Calculated properties

| Formula | System | Theory | Bader charge of K [e] | Hirshfeld moment of K [μB] | Net spin moment [μB] | Shortest K-Se distance [Å] | Shortest K-Mo distance [Å] |
|---|---|---|---|---|---|---|---|
| single K atom on free-standing monolayer 1H-MoSe$_{2}$ with a V_MoSe3 vacancy complex (one Mo and three neighbouring Se, cut from the upper face) | where it lands from above | r2SCAN+rVV10 | 0.87 | 0.01 | 1 | 3.41 | 3.69 |